First-principles data

Formula  System  Method  Remark  ω_harm (intensity-weighted mean) [cm^-1]
otherwise H-covered Si(111)  band of the bend of SiH bonded to three Si (2 modes per cell) at the reacting site after the step GeH4(g) → GeH3* + H* (at two neighbouring top atoms (bare Si and bare Si)), 1.2 nm² cell  rev-vdW-DF2  the product may have lower forms  606